r2SCAN gives a neutral Tl vacancy in TlAt [Fm-3m] (32-atom cell, Tl-rich) (remark: doubtful) a formation energy of 1.7 eV.
MS-B86bl gives a neutral Ir-on-Cu antisite in MgIrCuAl [F-43m] (32-atom cell, from the pure elements) (remark: doubtful: it includes the strain energy of another functional's geometry) a formation energy of -0.9 eV.
MACE-MPA-0 (machine-learned potential) predicts that neutral $\mathrm{V_{Mg}}$ (next to 12 Mg) in Mg3 Zr1 [P4/mmm] (in the zirconium-rich limit, using a cell of 48 atoms) (remark: doubtful: it relaxed to a cell whose proportions differ from the given one's by over 8%) has a formation energy of 0.9 eV.
MACE-MPA-0 (machine-learned potential) predicts that neutral $\mathrm{V_{La}}$ in Hf1 La1 N3 Nb1 [P2$_1$/m] (supercell size: 24 atoms, reference: pure elements) has a formation energy of 3.6 eV.
HSE06 gives neutral $\mathrm{V_{Al}}$ (4-fold site) in ordered BaIn$_{2.5}$Al$_{1.5}$ [P-4m2] (supercell size: 30 atoms, reference: pure elements) (remark: doubtful: it includes the strain energy of another functional's geometry) a formation energy of 0.8 eV.
HSE06 predicts that neutral $\mathrm{As_{Al}}$ (next to 4 As) in Al2 As6 In5 Sb1 [Cm] (supercell size: 28 atoms, reference: pure elements) (remark: doubtful: it includes the strain energy of another functional's geometry) has a formation energy of 2.5 eV.
HSE06+D3(BJ) predicts that neutral $\mathrm{Se_{Ga}}$ (site 3 of 3) in Ga3 In5 Se7 Te1 [Pm] (supercell size: 32 atoms, reference: pure elements) (remark: doubtful: it includes the strain energy of another functional's geometry) has a formation energy of 2.2 eV.
r2SCAN gives neutral $\mathrm{V_{Cr}}$ (site 2 of 2) in Au1 C2 Cr4 Ga1 [P-6m2] (supercell size: 32 atoms, reference: pure elements) (remark: doubtful: the cells may be in different spin or electronic states, so their differences needn't come from the stated change) a formation energy of -0.8 eV.
PBEsol predicts that neutral $\mathrm{V_{Cu}}$ (site 4 of 5) in Cu10 Sc1 Zr1 [Pmmm] (supercell size: 24 atoms, reference: pure elements) has a formation energy of 1.3 eV.
PBEsol gives neutral $\mathrm{V_{Hf}}$ (next to 8 Hf and 4 In) in ordered Hf$_3$In$_{0.5}$Al$_{0.5}$ [P4/mmm] (supercell size: 32 atoms, reference: pure elements) a formation energy of 2.2 eV.
PBEsol predicts that neutral $\mathrm{Cu_{In}}$ (site 1 of 3) in Cu1 In5 Pd6 [C2/m] (supercell size: 24 atoms, reference: pure elements) (remark: doubtful) has a formation energy of 0.8 eV.
r2SCAN+SOC gives neutral $\mathrm{V_{Cu}}$ (next to 1 Au, 6 Cu and 4 Ga) in Au3 Cu7 Ga4 [P-1] (supercell size: 28 atoms, reference: pure elements) (remark: doubtful: it includes the strain energy of another functional's geometry) a formation energy of 0.2 eV.